With DFT (r2SCAN), we obtain for the 18 O atoms (those within 4 Å of the defect) at an O vacancy holding one H (charge -1; as H on metal; the missing O was bonded to 1 In, 1 Ga and 2 Zn; nearest metals Ga at 1.2 Å, Ga at 1.7 Å, Ga at 2.8 Å, Zn at 3.0 Å and In at 3.3 Å) in amorphous InGaZnO4 cooled from the melt at 3 K/ps (remark: not checked against measurements; a learned potential made the glass; it may ionize in a larger cell; metals trap two of the electrons, and in HSE06 such forms are almost never as stable as charge +1; without the cell's charged background, about 0.2 eV higher per unit of positive charge) a site-averaged initial-state O 1s CLBE shift relative to the same sites without the defect of -0.11 eV.